Relaxed structures from a DFT study of the reaction O-H* + SiMe4 → O-SiMe3* + CH4 (first ligand exchange) on hydroxylated α-Al2O3(0001), with 15.3 bridging OH per nm²

They can include metastable forms, forms that only their symmetry keeps from distorting, and reference structures, such as a clean host or a free molecule. Many lattices were held, and may come from another functional. Learned potentials proposed many of the starting structures, and made any amorphous part.

A slab (49 Al, 4 C, 33 H, 84 O and 1 Si atoms), relaxed in r2SCAN+rVV10 with the first 35 atoms held:
171
Lattice="12.5758 0 0 -6.2879 10.891 0 0 0 25" pbc="T T F"
Al 0.001 0 6
Al 8.085 1.556 6
Al 3.594 3.112 6
Al -0.897 4.668 6
Al 7.187 6.224 6
Al 2.696 7.78 6
Al -1.796 9.335 6
O 11.002 0.59 6.137
O 1.299 1.069 6.137
O 3.871 1.453 6.137
O 6.511 2.146 6.137
O 9.383 2.625 6.137
O -0.621 3.009 6.137
O 2.019 3.702 6.137
O 4.892 4.181 6.137
O 7.464 4.565 6.137
O -2.472 5.258 6.137
O 0.401 5.737 6.137
O 2.972 6.121 6.137
O 5.612 6.814 6.137
O -4.091 7.293 6.137
O -1.519 7.677 6.137
O 1.121 8.369 6.137
O 3.994 8.848 6.137
O 6.565 9.233 6.137
O -3.37 9.925 6.137
O -0.498 10.404 6.137
O 2.074 10.788 6.137
Al 5.39 1.038 7.002
Al 0.899 2.594 7.002
Al 8.984 4.149 7.002
Al 4.492 5.705 7.002
Al 0.001 7.261 7.002
Al -4.49 8.817 7.002
Al 3.594 10.373 7.002
Al 2.696 0.519 7.278
Al 10.78 2.075 7.279
Al 6.289 3.631 7.278
Al 1.797 5.187 7.278
Al -2.694 6.742 7.278
Al 5.39 8.299 7.279
Al 0.899 9.854 7.278
O 4.276 0.067 8.278
O 6.787 0.56 8.275
O 9.598 0.932 8.276
O -0.215 1.623 8.278
O 2.296 2.116 8.275
O 5.107 2.488 8.276
O 7.869 3.178 8.278
O 10.381 3.671 8.275
O 0.616 4.044 8.277
O 3.377 4.734 8.279
O 5.889 5.227 8.276
O 8.7 5.599 8.276
O -1.114 6.29 8.278
O 1.398 6.782 8.276
O 4.209 7.155 8.278
O 6.97 7.845 8.278
O -3.093 8.339 8.275
O -0.282 8.71 8.277
O 2.48 9.402 8.278
O 4.991 9.894 8.275
O -4.774 10.267 8.276
Al 8.086 1.555 9.148
Al 3.594 3.111 9.148
Al -0.897 4.667 9.148
Al 7.188 6.222 9.149
Al 2.696 7.779 9.149
Al -1.794 9.334 9.148
Al -6.287 10.889 9.149
Al 5.388 1.039 9.606
Al 0.896 2.595 9.605
Al 8.98 4.151 9.606
Al 4.488 5.706 9.606
Al -0.002 7.262 9.605
Al -4.493 8.818 9.607
Al 3.59 10.374 9.607
O 8.358 0.122 10.458
O 11.188 0.478 10.461
O 1.111 0.965 10.462
O 3.868 1.678 10.457
O 6.695 2.034 10.463
O 9.195 2.52 10.459
O -0.624 3.233 10.458
O 2.203 3.588 10.463
O 4.705 4.077 10.46
O 7.46 4.789 10.458
O -2.288 5.145 10.463
O 0.212 5.631 10.459
O 2.971 6.347 10.459
O 5.796 6.701 10.466
O 8.297 7.187 10.46
O -1.522 7.901 10.458
O 1.306 8.26 10.461
O 3.807 8.744 10.463
O 6.563 9.457 10.457
O -3.187 9.814 10.463
O -0.686 10.299 10.461
Al 2.697 0.519 11.38
Al 10.78 2.073 11.379
Al 6.288 3.629 11.383
Al 1.797 5.186 11.379
Al -2.693 6.742 11.382
Al 5.391 8.297 11.38
Al 0.898 9.852 11.383
Al 12.555 0.021 11.716
Al 8.062 1.575 11.716
Al 3.574 3.134 11.713
Al -0.922 4.688 11.715
Al 7.164 6.244 11.717
Al 2.672 7.799 11.716
Al -1.82 9.356 11.716
O 6.936 0.443 12.601
H 4.824 0.603 12.641
O 9.605 1.096 12.556
O -0.424 1.542 12.624
O 2.456 1.998 12.612
H 0.329 2.159 12.64
O 5.114 2.659 12.559
O 7.665 3.097 12.623
O -2.045 3.553 12.603
H 8.424 3.708 12.64
O 0.62 4.207 12.557
O 3.162 4.655 12.615
O 6.049 5.107 12.612
O 8.708 5.767 12.559
O -1.321 6.209 12.623
O 1.538 6.668 12.589
H -0.564 6.822 12.639
O 4.213 7.322 12.567
O 6.763 7.766 12.622
O -2.943 8.221 12.602
H 7.518 8.381 12.645
O -0.279 8.88 12.562
O 2.271 9.319 12.625
O 5.145 9.777 12.605
H 3.024 9.937 12.645
O -4.767 10.438 12.563
O -2.219 10.878 12.622
H 3.911 5.276 12.651
H 7.321 0.166 13.437
H 2.881 1.688 13.416
H -1.644 3.262 13.427
H 6.479 4.795 13.414
H 1.896 6.406 13.442
H -2.545 7.934 13.429
H 5.555 9.493 13.427
H 9.777 1.347 13.464
H 5.259 2.921 13.47
H 0.793 4.474 13.46
H 8.876 6.021 13.467
H 4.383 7.606 13.466
H -0.112 9.138 13.469
H -4.601 10.704 13.467
H 3.541 3.448 14.871
H 4.979 4.405 15.2
H 1.433 5.528 15.404
H 2.793 6.668 15.381
C 4.212 3.778 15.67
C 2.185 6.025 16.027
H 4.7 2.905 16.117
H 1.647 6.676 16.724
Si 3.245 4.769 16.928
H 1.486 3.047 17.249
H 5.002 6.418 17.533
C 2.138 3.624 17.912
C 4.418 5.668 18.076
H 2.724 2.912 18.5
H 5.124 4.977 18.546
H 1.498 4.18 18.603
H 3.879 6.185 18.875

A slab (49 Al, 4 C, 33 H, 84 O and 1 Si atoms), relaxed in r2SCAN+rVV10 with the first 35 atoms held:
171
Lattice="12.5758 0 0 -6.2879 10.891 0 0 0 25" pbc="T T F"
Al 0.001 0 6
Al 8.085 1.556 6
Al 3.594 3.112 6
Al -0.897 4.668 6
Al 7.187 6.224 6
Al 2.696 7.78 6
Al -1.796 9.335 6
O 11.002 0.59 6.137
O 1.299 1.069 6.137
O 3.871 1.453 6.137
O 6.511 2.146 6.137
O 9.383 2.625 6.137
O -0.621 3.009 6.137
O 2.019 3.702 6.137
O 4.892 4.181 6.137
O 7.464 4.565 6.137
O -2.472 5.258 6.137
O 0.401 5.737 6.137
O 2.972 6.121 6.137
O 5.612 6.814 6.137
O -4.091 7.293 6.137
O -1.519 7.677 6.137
O 1.121 8.369 6.137
O 3.994 8.848 6.137
O 6.565 9.233 6.137
O -3.37 9.925 6.137
O -0.498 10.404 6.137
O 2.074 10.788 6.137
Al 5.39 1.038 7.002
Al 0.899 2.594 7.002
Al 8.984 4.149 7.002
Al 4.492 5.705 7.002
Al 0.001 7.261 7.002
Al -4.49 8.817 7.002
Al 3.594 10.373 7.002
Al 2.695 0.518 7.281
Al 10.78 2.073 7.279
Al 6.291 3.63 7.279
Al 1.798 5.187 7.278
Al -2.696 6.743 7.276
Al 5.391 8.299 7.28
Al 0.899 9.856 7.276
O 4.277 0.07 8.278
O 6.788 0.559 8.275
O 9.6 0.93 8.276
O -0.214 1.625 8.277
O 2.296 2.126 8.29
O 5.112 2.495 8.284
O 7.871 3.175 8.279
O 10.38 3.668 8.274
O 0.62 4.046 8.287
O 3.381 4.728 8.285
O 5.886 5.219 8.282
O 8.699 5.596 8.276
O -1.12 6.292 8.27
O 1.397 6.782 8.274
O 4.207 7.15 8.277
O 6.972 7.844 8.275
O -3.093 8.339 8.274
O -0.285 8.713 8.276
O 2.477 9.401 8.273
O 4.992 9.893 8.274
O -4.773 10.268 8.273
Al 0.004 0 9.15
Al -0.911 4.668 9.141
Al 2.695 7.782 9.143
Al 8.09 1.55 9.152
Al 3.605 3.11 9.158
Al 7.189 6.22 9.151
Al -1.801 9.339 9.15
Al 5.396 1.034 9.61
Al 0.9 2.594 9.614
Al 8.975 4.143 9.61
Al 4.497 5.704 9.61
Al -0.016 7.282 9.591
Al -4.493 8.813 9.606
Al 3.596 10.369 9.607
O 1.112 0.958 10.449
O 3.87 1.682 10.446
O 0.173 5.644 10.427
O 5.81 6.696 10.449
O 3.808 8.729 10.443
O 8.365 0.112 10.458
O 11.19 0.473 10.46
O 6.705 2.029 10.46
O 9.204 2.512 10.462
O -0.617 3.237 10.461
O 2.226 3.63 10.508
O 4.688 4.092 10.523
O 7.46 4.781 10.462
O -2.295 5.137 10.464
O 2.964 6.312 10.457
O 8.302 7.181 10.457
O -1.525 7.901 10.456
O 1.311 8.243 10.458
O 6.567 9.455 10.453
O -3.183 9.811 10.455
O -0.678 10.293 10.46
Al 1.707 5.223 11.285
Al 2.697 0.506 11.381
Al 10.786 2.064 11.386
Al 6.308 3.615 11.401
Al -2.697 6.739 11.386
Al 5.403 8.294 11.377
Al 0.911 9.838 11.389
Al 12.558 0.012 11.722
Al 8.073 1.563 11.722
Al 3.602 3.097 11.742
Al -0.934 4.678 11.719
Al 7.166 6.236 11.719
Al 2.702 7.785 11.713
Al -1.811 9.352 11.717
O 2.422 1.993 12.514
O 5.149 2.606 12.545
O 0.652 4.244 12.535
O 4.25 7.307 12.49
O 6.954 0.423 12.604
O 9.616 1.093 12.562
O -0.412 1.543 12.613
H 0.35 2.148 12.616
O 7.675 3.086 12.623
O -2.034 3.546 12.613
O 6.04 5.099 12.605
O 8.708 5.761 12.561
O -1.319 6.204 12.613
O 1.608 6.606 12.551
H -0.584 6.841 12.637
O 6.77 7.76 12.613
O -2.941 8.22 12.596
H 7.525 8.373 12.647
O -0.27 8.859 12.563
O 2.278 9.292 12.62
O 5.135 9.773 12.588
O -4.765 10.431 12.558
O -2.222 10.869 12.612
H 4.804 0.611 12.654
H 8.429 3.701 12.655
H 3.039 9.9 12.658
H 4.107 5.167 12.864
O 3.369 4.534 13.053
H 7.335 0.157 13.445
H 2.595 1.817 13.443
H -1.643 3.257 13.444
H 0.775 4.536 13.445
H 4.425 7.402 13.428
H -2.575 7.951 13.443
H 5.471 9.479 13.439
H 9.782 1.332 13.474
H 5.304 2.803 13.473
H 6.388 4.818 13.457
H 8.87 6.003 13.474
H 1.801 6.386 13.468
H -0.114 9.138 13.466
H -4.58 10.657 13.471
H 1.344 2.646 14.771
H 5.13 6.368 14.822
Si 3.251 4.506 14.883
H 3.52 7.148 14.975
H 2.93 1.869 15.091
C 2.332 2.785 15.223
C 4.114 6.258 15.222
H 0.62 4.818 15.322
H 1.4 6.42 15.264
H 5.026 2.616 15.37
H 5.816 4.218 15.41
C 1.563 5.357 15.482
C 4.88 3.679 15.599
H 2.156 2.822 16.309
H 4.227 6.294 16.315
H 1.705 5.332 16.573
H 4.754 3.708 16.691

A slab (49 Al, 4 C, 33 H, 84 O and 1 Si atoms), relaxed in r2SCAN+rVV10 with the first 35 atoms held:
171
Lattice="12.5758 0 0 -6.2879 10.891 0 0 0 25" pbc="T T F"
Al 0.001 0 6
Al 8.085 1.556 6
Al 3.594 3.112 6
Al -0.897 4.668 6
Al 7.187 6.224 6
Al 2.696 7.78 6
Al -1.796 9.335 6
O 11.002 0.59 6.137
O 1.299 1.069 6.137
O 3.871 1.453 6.137
O 6.511 2.146 6.137
O 9.383 2.625 6.137
O -0.621 3.009 6.137
O 2.019 3.702 6.137
O 4.892 4.181 6.137
O 7.464 4.565 6.137
O -2.472 5.258 6.137
O 0.401 5.737 6.137
O 2.972 6.121 6.137
O 5.612 6.814 6.137
O -4.091 7.293 6.137
O -1.519 7.677 6.137
O 1.121 8.369 6.137
O 3.994 8.848 6.137
O 6.565 9.233 6.137
O -3.37 9.925 6.137
O -0.498 10.404 6.137
O 2.074 10.788 6.137
Al 5.39 1.038 7.002
Al 0.899 2.594 7.002
Al 8.984 4.149 7.002
Al 4.492 5.705 7.002
Al 0.001 7.261 7.002
Al -4.49 8.817 7.002
Al 3.594 10.373 7.002
Al 2.695 0.518 7.282
Al 10.78 2.071 7.279
Al 6.292 3.631 7.278
Al 1.797 5.191 7.279
Al -2.696 6.744 7.273
Al 5.388 8.298 7.282
Al 0.902 9.852 7.278
O 4.274 0.073 8.28
O 6.788 0.557 8.273
O 9.603 0.928 8.275
O -0.212 1.623 8.279
O 2.296 2.126 8.295
O 5.111 2.493 8.286
O 7.872 3.174 8.277
O 10.379 3.667 8.27
O 0.623 4.041 8.286
O 3.381 4.724 8.283
O 5.888 5.219 8.282
O 8.697 5.597 8.271
O -1.127 6.293 8.257
O 1.398 6.782 8.271
O 4.21 7.149 8.278
O 6.971 7.845 8.279
O -3.098 8.343 8.273
O -0.289 8.715 8.27
O 2.483 9.398 8.276
O 4.995 9.891 8.276
O -4.774 10.272 8.279
Al 8.095 1.544 9.148
Al -0.912 4.672 9.13
Al 7.192 6.221 9.149
Al -1.801 9.338 9.148
Al 0.001 0 9.151
Al 3.603 3.113 9.153
Al 2.698 7.778 9.176
Al 5.399 1.033 9.607
Al 0.9 2.603 9.621
Al 8.977 4.138 9.601
Al 4.495 5.708 9.603
Al -0.016 7.281 9.586
Al -4.494 8.816 9.609
Al 3.595 10.35 9.612
O 0.147 5.632 10.388
O 2.975 6.303 10.443
O -1.533 7.905 10.441
O 1.306 8.243 10.442
O 8.365 0.106 10.455
O 11.194 0.468 10.463
O 1.119 0.975 10.474
O 3.865 1.685 10.455
O 6.712 2.028 10.451
O 9.202 2.506 10.458
O -0.629 3.223 10.456
O 2.223 3.627 10.545
O 4.698 4.093 10.516
O 7.468 4.784 10.455
O -2.306 5.133 10.456
O 5.81 6.691 10.46
O 8.304 7.186 10.46
O 3.802 8.724 10.463
O 6.566 9.457 10.463
O -3.187 9.816 10.465
O -0.683 10.296 10.459
Al 1.662 5.265 11.302
Al 2.699 0.515 11.377
Al 10.779 2.055 11.381
Al 6.326 3.623 11.375
Al -2.678 6.741 11.377
Al 5.373 8.283 11.371
Al 0.918 9.823 11.378
Al 12.553 0.008 11.724
Al 8.073 1.547 11.716
Al 3.618 3.108 11.725
Al -0.951 4.658 11.7
Al 7.182 6.246 11.717
Al -1.809 9.349 11.718
Al 2.604 7.682 11.801
O 5.178 2.601 12.505
O 0.607 4.226 12.548
O 4.243 7.257 12.529
O -0.264 8.871 12.527
O 6.954 0.418 12.603
H 4.854 0.579 12.616
O 9.616 1.074 12.552
O -0.422 1.533 12.628
O 7.688 3.076 12.624
O 10.519 3.532 12.607
H 8.464 3.667 12.65
O 6.098 5.091 12.628
O 8.727 5.771 12.561
O -1.295 6.199 12.593
O 1.598 6.501 12.592
H -0.475 6.739 12.605
O 6.767 7.762 12.622
O -2.925 8.216 12.61
H 7.52 8.379 12.645
O 2.271 9.269 12.632
O 5.139 9.757 12.607
H 3.051 9.851 12.641
O -4.758 10.45 12.566
O -2.211 10.882 12.616
O 2.503 2.019 12.661
H 0.318 2.163 12.666
H 3.986 5.385 12.752
O 3.451 4.582 13.011
H 0.746 4.877 13.252
H 7.342 0.099 13.423
H 2.957 1.62 13.411
H 5.424 2.728 13.42
H -1.634 3.264 13.428
H 6.563 4.77 13.407
H 4.388 7.516 13.44
H -2.494 7.916 13.417
H 5.531 9.457 13.432
H 9.79 1.316 13.462
H 8.888 6.041 13.466
H -0.039 8.952 13.453
H -4.599 10.692 13.479
H 0.796 7.39 14.644
Si 3.304 4.564 14.713
H 1.235 3.191 14.827
H 3.119 7.009 14.991
H 4.316 2.278 15.147
H 4.827 6.481 15.133
H 5.556 3.549 15.214
H 0.887 4.886 15.221
C 1.62 4.083 15.327
C 4.508 3.317 15.434
C 3.787 6.233 15.372
H -0.697 7.107 15.57
C 0.252 7.646 15.558
H 0.057 8.721 15.609
H 1.717 3.869 16.398
H 0.841 7.364 16.431
H 4.407 3.362 16.524
H 3.698 6.218 16.464

A slab (49 Al, 4 C, 33 H, 84 O and 1 Si atoms), relaxed in r2SCAN+rVV10 with the first 35 atoms held:
171
Lattice="12.5758 0 0 -6.2879 10.891 0 0 0 25" pbc="T T F"
Al 0.001 0 6
Al 8.085 1.556 6
Al 3.594 3.112 6
Al -0.897 4.668 6
Al 7.187 6.224 6
Al 2.696 7.78 6
Al -1.796 9.335 6
O 11.002 0.59 6.137
O 1.299 1.069 6.137
O 3.871 1.453 6.137
O 6.511 2.146 6.137
O 9.383 2.625 6.137
O -0.621 3.009 6.137
O 2.019 3.702 6.137
O 4.892 4.181 6.137
O 7.464 4.565 6.137
O -2.472 5.258 6.137
O 0.401 5.737 6.137
O 2.972 6.121 6.137
O 5.612 6.814 6.137
O -4.091 7.293 6.137
O -1.519 7.677 6.137
O 1.121 8.369 6.137
O 3.994 8.848 6.137
O 6.565 9.233 6.137
O -3.37 9.925 6.137
O -0.498 10.404 6.137
O 2.074 10.789 6.137
Al 5.391 1.038 7.002
Al 0.899 2.594 7.002
Al 8.984 4.149 7.002
Al 4.492 5.705 7.002
Al 0.001 7.261 7.002
Al -4.491 8.817 7.002
Al 3.594 10.373 7.002
Al 2.696 0.519 7.278
Al 10.78 2.075 7.278
Al 6.289 3.631 7.277
Al 1.798 5.187 7.278
Al -2.694 6.743 7.279
Al 5.39 8.298 7.278
Al 0.899 9.855 7.278
O 4.276 0.067 8.278
O 6.788 0.56 8.276
O 9.599 0.932 8.277
O -0.215 1.622 8.278
O 2.296 2.115 8.276
O 5.107 2.488 8.277
O 7.869 3.178 8.279
O 10.381 3.671 8.277
O 0.615 4.044 8.277
O 3.378 4.734 8.278
O 5.89 5.226 8.276
O 8.7 5.599 8.278
O -1.114 6.29 8.279
O 1.398 6.783 8.276
O 4.209 7.155 8.276
O 6.971 7.846 8.279
O -3.093 8.338 8.276
O -0.282 8.711 8.277
O 2.479 9.402 8.279
O 4.991 9.894 8.276
O -4.774 10.267 8.276
Al 8.086 1.555 9.149
Al 3.594 3.11 9.148
Al -0.897 4.667 9.15
Al 7.188 6.222 9.15
Al 2.697 7.778 9.148
Al -1.795 9.335 9.148
Al -6.286 10.89 9.148
Al 5.388 1.039 9.606
Al 0.896 2.594 9.606
Al 8.98 4.151 9.607
Al 4.49 5.705 9.605
Al -0.003 7.262 9.606
Al -4.494 8.817 9.606
Al 3.591 10.374 9.606
O 8.359 0.122 10.459
O 11.187 0.479 10.461
O 1.111 0.964 10.461
O 3.868 1.678 10.458
O 6.695 2.034 10.464
O 9.196 2.52 10.463
O -0.622 3.234 10.46
O 2.204 3.589 10.462
O 4.706 4.075 10.46
O 7.462 4.789 10.46
O -2.287 5.145 10.465
O 0.213 5.632 10.461
O 2.97 6.346 10.456
O 5.799 6.7 10.462
O 8.299 7.187 10.462
O -1.521 7.901 10.46
O 1.303 8.258 10.465
O 3.806 8.742 10.46
O 6.564 9.457 10.458
O -3.186 9.814 10.461
O -0.686 10.3 10.459
Al 2.695 0.518 11.382
Al 10.782 2.073 11.382
Al 6.29 3.629 11.384
Al 1.798 5.185 11.377
Al -2.693 6.741 11.384
Al 5.393 8.296 11.382
Al 0.896 9.853 11.382
Al 12.554 0.019 11.716
Al 8.063 1.578 11.717
Al 3.571 3.131 11.714
Al -0.919 4.688 11.718
Al 7.166 6.244 11.717
Al 2.676 7.8 11.714
Al -1.822 9.356 11.712
O 6.941 0.442 12.608
H 4.821 0.604 12.639
O 9.604 1.099 12.562
O -0.424 1.539 12.624
O 2.447 1.999 12.603
H 0.332 2.154 12.646
O 5.112 2.656 12.562
O 7.66 3.098 12.624
O -2.042 3.553 12.605
H 8.413 3.715 12.645
O 0.625 4.215 12.563
O 3.174 4.657 12.613
O 6.039 5.112 12.604
H 3.932 5.269 12.62
O 8.706 5.766 12.563
O -1.321 6.209 12.624
O 1.551 6.668 12.603
H -0.568 6.827 12.649
O 4.217 7.319 12.557
O 6.76 7.764 12.623
O -2.94 8.221 12.606
H 7.511 8.383 12.648
O -0.283 8.891 12.57
O 2.277 9.326 12.616
O 5.138 9.778 12.594
H 3.028 9.948 12.614
O -4.768 10.433 12.559
O -2.22 10.878 12.621
H 7.347 0.151 13.429
H 2.849 1.708 13.426
H -1.64 3.264 13.429
H 6.434 4.829 13.434
H 1.949 6.368 13.425
H -2.531 7.936 13.428
H 5.5 9.506 13.442
H 9.776 1.355 13.469
H 5.279 2.915 13.469
H 0.793 4.48 13.469
H 8.874 6.035 13.467
H 4.405 7.557 13.466
H -0.166 9.206 13.468
H -4.601 10.688 13.467
H 0.905 7.989 14.704
H 3.62 9.058 14.712
H 3.189 5.735 14.92
C 0.914 8.12 15.791
H 4.886 8.406 15.791
C 3.874 8.826 15.752
C 3.013 5.887 15.991
H 0.686 9.17 16.011
H 0.114 7.507 16.217
H 2.213 5.201 16.291
H 3.892 9.777 16.296
H 3.925 5.563 16.505
Si 2.596 7.652 16.468
C 2.59 7.78 18.336
H 2.352 8.798 18.661
H 1.848 7.109 18.78
H 3.565 7.517 18.758

A slab (49 Al, 4 C, 33 H, 84 O and 1 Si atoms), relaxed in r2SCAN+rVV10 with the first 35 atoms held:
171
Lattice="12.5758 0 0 -6.2879 10.891 0 0 0 25" pbc="T T F"
Al 0.001 0 6
Al 8.085 1.556 6
Al 3.594 3.112 6
Al -0.897 4.668 6
Al 7.187 6.224 6
Al 2.696 7.78 6
Al -1.796 9.335 6
O 11.002 0.59 6.137
O 1.299 1.069 6.137
O 3.871 1.453 6.137
O 6.511 2.146 6.137
O 9.383 2.625 6.137
O -0.621 3.009 6.137
O 2.019 3.702 6.137
O 4.892 4.181 6.137
O 7.464 4.565 6.137
O -2.472 5.258 6.137
O 0.401 5.737 6.137
O 2.972 6.121 6.137
O 5.612 6.814 6.137
O -4.091 7.293 6.137
O -1.519 7.677 6.137
O 1.121 8.369 6.137
O 3.994 8.848 6.137
O 6.565 9.233 6.137
O -3.37 9.925 6.137
O -0.498 10.404 6.137
O 2.074 10.789 6.137
Al 5.391 1.038 7.002
Al 0.899 2.594 7.002
Al 8.984 4.149 7.002
Al 4.492 5.705 7.002
Al 0.001 7.261 7.002
Al -4.491 8.817 7.002
Al 3.594 10.373 7.002
Al 2.696 0.519 7.279
Al 10.78 2.075 7.279
Al 6.289 3.631 7.278
Al 1.798 5.187 7.278
Al -2.694 6.743 7.278
Al 5.39 8.298 7.279
Al 0.899 9.854 7.278
O 4.276 0.066 8.279
O 6.788 0.559 8.277
O 9.599 0.932 8.277
O -0.215 1.622 8.279
O 2.296 2.115 8.276
O 5.108 2.487 8.277
O 7.869 3.178 8.279
O 10.381 3.671 8.275
O 0.616 4.043 8.276
O 3.377 4.734 8.278
O 5.889 5.226 8.276
O 8.7 5.599 8.277
O -1.114 6.29 8.277
O 1.398 6.783 8.275
O 4.209 7.155 8.276
O 6.971 7.846 8.279
O -3.094 8.338 8.276
O -0.283 8.711 8.276
O 2.48 9.402 8.278
O 4.991 9.895 8.276
O -4.774 10.267 8.277
Al 3.595 3.11 9.148
Al -0.897 4.667 9.147
Al 7.187 6.222 9.15
Al 2.697 7.779 9.148
Al -1.795 9.333 9.149
Al -6.287 10.89 9.149
Al 8.086 1.555 9.15
Al 5.389 1.037 9.607
Al 0.896 2.594 9.607
Al 8.98 4.15 9.606
Al 4.489 5.706 9.606
Al -0.001 7.262 9.605
Al -4.494 8.818 9.606
Al 3.591 10.374 9.607
O 8.361 0.122 10.46
O 11.187 0.478 10.464
O 1.111 0.963 10.462
O 3.869 1.677 10.458
O 6.696 2.033 10.464
O 9.196 2.521 10.463
O -0.623 3.233 10.458
O 2.203 3.589 10.464
O 4.705 4.074 10.46
O 7.461 4.789 10.46
O -2.287 5.145 10.46
O 0.214 5.631 10.458
O 2.97 6.345 10.457
O 5.797 6.7 10.464
O 8.297 7.187 10.461
O -1.521 7.901 10.457
O 1.306 8.258 10.462
O 3.807 8.743 10.461
O 6.563 9.457 10.459
O -3.185 9.812 10.463
O -0.685 10.298 10.463
Al 2.696 0.516 11.381
Al 10.781 2.074 11.383
Al 6.29 3.629 11.383
Al 1.798 5.186 11.383
Al -2.695 6.741 11.379
Al 5.392 8.297 11.383
Al 0.9 9.852 11.383
Al 12.554 0.02 11.718
Al 8.063 1.576 11.718
Al 3.573 3.129 11.713
Al -0.92 4.688 11.71
Al 7.165 6.243 11.719
Al 2.676 7.801 11.714
Al -1.818 9.355 11.717
O 6.939 0.441 12.604
H 4.822 0.601 12.644
O 9.605 1.102 12.564
O -0.423 1.542 12.624
O 2.449 1.997 12.603
H 0.333 2.155 12.649
O 5.113 2.655 12.563
O 7.661 3.097 12.624
O -2.039 3.557 12.608
H 8.416 3.713 12.644
O 0.62 4.216 12.563
O 3.175 4.654 12.616
O 6.04 5.109 12.605
H 3.932 5.268 12.624
O 8.708 5.766 12.56
O -1.32 6.214 12.611
O 1.55 6.668 12.598
H -0.574 6.84 12.615
O 4.216 7.324 12.56
O 6.764 7.765 12.623
O -2.942 8.221 12.604
H 7.519 8.379 12.644
O -0.276 8.876 12.562
O 2.272 9.32 12.623
O 5.143 9.777 12.605
H 3.027 9.935 12.647
O -4.767 10.435 12.56
O -2.22 10.876 12.622
H 7.336 0.153 13.431
H 2.844 1.702 13.429
H -1.629 3.268 13.428
H 6.441 4.822 13.431
H 1.939 6.407 13.438
H -2.543 7.933 13.43
H 5.542 9.486 13.43
H 9.772 1.368 13.469
H 5.277 2.919 13.469
H 0.757 4.491 13.47
H 8.887 6.018 13.467
H 4.375 7.581 13.469
H -0.107 9.125 13.471
H -4.596 10.689 13.468
H 2.139 3.505 14.744
H 0.085 6.145 14.714
H 3.491 5.984 14.839
C 1.912 3.518 15.816
C 0.146 6.044 15.802
C 3.221 6.262 15.863
H 3.044 7.342 15.898
H 1.007 2.924 15.981
H -0.724 5.456 16.116
H 0.027 7.05 16.22
H 2.737 3.01 16.329
Si 1.732 5.274 16.442
H 4.094 6.048 16.489
C 1.662 5.278 18.313
H 0.8 4.714 18.68
H 2.561 4.828 18.745
H 1.581 6.297 18.705
